Computed values

interstitial O atom in the vicinity of the a-Al2O3/a-In3GaZn2O8 interface, d = 2.4 Å from interface 1 (a-In3GaZn2O8 side), Ga_2O_1 neighbour shell at q = +2, Ga_2Zn_1 at q = -2 by TASK (remark: one site in one model; a metastable level in HSE06; the glass itself may hold the carrier; the defect moves or rebonds away from this site; its depth differs with its charge; the same calculation in HSE06 missed its lab check) -> thermodynamic transition level ε(0/-1) relative to the valence band maximum of amorphous In3GaZn2O8 0.56 eV
Ga_Hf point defect close to the interface of amorphous HfO2 on amorphous In3GaZn2O8, d = 5.8 Å from interface 1 into a-HfO2, local coordination 6 × O by TASK (remark: one site in one model; one charge is only metastable; involves a charge at which the stack's own anions bond to each other; the same calculation in HSE06 missed its lab check) -> thermodynamic transition level ε(+1/-1) relative to the valence band maximum of amorphous In3GaZn2O8 -0.17 eV